bare Ru(0001) surface, band of the C-H stretch of CH3 bonded to N (the 3rd highest in wavenumber of 5 such; one mode per cell) at the reacting site after the step Hf(NMe2)4 → Hf(NMe2)3* + NMe2*, 1.0 nm² cell by r2SCAN+rVV10 (remark: the product may have lower forms) => mean internuclear distance r of the bonds taking part in the stretch 1.105 Å, Cartesian interatomic force constant along the bond 26.6 eV/Å²
bare Cu(111) surface, band of the C-C stretch of CH3 bonded to C (mixed with the rock of CH3 bonded to C; skeletal bend at S bonded to C and two Cu; one mode per cell) at the reacting site after the step EtSH → SEt* + H* (EtSH dissociates at a bond to H), 0.9 nm² cell by r2SCAN+rVV10 (remark: the product may have lower forms) => mean internuclear distance r of the bonds taking part in the stretch 1.512 Å, Cartesian interatomic force constant along the bond 19.3 eV/Å², portion of the band attributable to the stated motion 41 %
β-phase Si₃N₄ (0001) surface with areal densities of 6.0 NH₂/nm² and 6.0 NH/nm², band of the Si-N stretch of NH2 bonded to Mo and Si (mixed with the motion of the slab's own bonds; one mode per cell) at the reacting site after the step Mo(CO)6 → Mo(CO)5* + CO, 1.5 nm² cell by r2SCAN+rVV10 (remark: the product may have lower forms) => mean internuclear distance r of the bonds taking part in the stretch 1.772 Å, Cartesian interatomic force constant along the bond 14.8 eV/Å², portion of the band attributable to the stated motion 61 %
hydroxylated α-Al2O3(0001), with 15.3 bridging OH per nm², band of the O-C stretch of CH3 bonded to O (mixed with the rock of CH3 bonded to O; the higher in wavenumber of 2 such; one mode per cell) at the reacting site after the step O-H* + Hf(OMe)4 → O-Hf(OMe)3* + MeOH, 1.4 nm² cell by r2SCAN+rVV10 (remark: the product may have lower forms) => mean internuclear distance r of the bonds taking part in the stretch 1.389 Å, Cartesian interatomic force constant along the bond 23.9 eV/Å², portion of the band attributable to the stated motion 48 %
Si(110) surface with all other sites capped by H, band of the Si-H stretch of SiH bonded to three Si (4 modes per cell) at the reacting site after the step SiHCl3(g) → SiCl3* + H* (at two bonded surface atoms (bare Si and bare Si)), 1.3 nm² cell by PBEsol (remark: the product may have lower forms) => mean internuclear distance r of the bonds taking part in the stretch 1.505 Å
H-passivated Si₀.₅Ge₀.₅(100)-2×1 surface with one H atom per dimer atom, band of the symmetric C-H stretch of CH3 bonded to N (6 modes per cell) at the reacting site after the step Si-H* + Hf(NMe2)4 → Si-Hf(NMe2)3* + HNMe2, 1.2 nm² cell by PBEsol (remark: one random arrangement of the alloy; the product may have lower forms) => mean internuclear distance r of the bonds taking part in the stretch 1.112 Å
GaN(0001) with three NH₂ and one NH₃ per four surface Ga atoms (one adsorbate on each), band of the symmetric N-H stretch of weakly hydrogen-bonded NH2 bonded to Ga (6 modes per cell), 1.0 nm² cell by PBEsol (remark: the slab has an unscreened polarization field) => mean internuclear distance r of the bonds taking part in the stretch 1.028 Å
hydroxylated (1̄11)-oriented monoclinic HfO₂ surface with 2.3 × 10¹⁴ terminal OH, 2.3 × 10¹⁴ bridging OH and 2.3 × 10¹⁴ H₂O per cm², band of the Hf-O stretch of OH bonded to Hf (3 modes per cell), 1.3 nm² cell by r2SCAN+rVV10 => mean internuclear distance r of the bonds taking part in the stretch 2.089 Å, Cartesian interatomic force constant along the bond 9.6 eV/Å²
Ge(100)-(2×1) with 0.5 ML OH and 0.5 ML H (one of each on every dimer, OH all on one side of the row), band of the antisymmetric Mo-O stretch of O bonded to Mo (mixed with the bend of OH bonded to Ge; one mode per cell) at the reacting site after the step O-H* + MoO2Cl2 → O-MoO2Cl* + HCl, 1.3 nm² cell by rev-vdW-DF2 (remark: the product may have lower forms) => mean internuclear distance r of the bonds taking part in the stretch 1.714 Å
dehydrated a-SiO₂ with 1.4 free OH groups per nm² and strained, exposed Si atoms, band of the symmetric C-H stretch of CH3 bonded to Si (3 modes per cell) at the reacting site after the step O-H* + SiMe3(NMe2) → O-SiMe3* + HNMe2, 1.5 nm² cell by rev-vdW-DF2 (remark: one small patch, and a learned potential made the glass; the product may have lower forms) => mean internuclear distance r of the bonds taking part in the stretch 1.103 Å
hydroxylated bixbyite In2O3(111), with 3.4 bridging OH per nm², band of the Si-O stretch of O bonded to two In and Si (one mode per cell) at the reacting site after the step O-H* + SiMe3(NMe2) → O-SiMe3* + HNMe2, 1.8 nm² cell by rev-vdW-DF2 (remark: the product may have lower forms) => mean internuclear distance r of the bonds taking part in the stretch 1.657 Å
AlN(0001) with three OH and one H₂O per four surface Al atoms (one adsorbate on each), band of the O-H stretch of hydrogen-bonded OH2 bonded to Al (the 6th highest in wavenumber of 6 such; one mode per cell), 1.0 nm² cell by rev-vdW-DF2 (remark: the slab has an unscreened polarization field) => mean internuclear distance r of the bonds taking part in the stretch 1.044 Å
hydroxylated rutile SnO2(110), with 4.7 terminal OH and 4.7 bridging OH per nm², band of the O-H stretch of weakly hydrogen-bonded OH bonded to Sn (6 modes per cell), 1.3 nm² cell by PBEsol => mean internuclear distance r of the bonds taking part in the stretch 0.981 Å
hydroxylated MgO(111), with 13.1 bridging OH per nm², band of the antisymmetric C-H stretch of CH3 bonded to Si (6 modes per cell) at the reacting site after the step O-H* + SiMe3(NMe2) → O-SiMe3* + HNMe2, 0.9 nm² cell by PBEsol (remark: the product may have lower forms) => mean internuclear distance r of the bonds taking part in the stretch 1.105 Å